Calculations on the (100) facet of CuZn2Al [Pmmn] (slab thickness = 8.6 Å) with LDA (remark: doubtful: it includes the strain energy of another functional's geometry) yield a surface energy of 1.40 J/m2.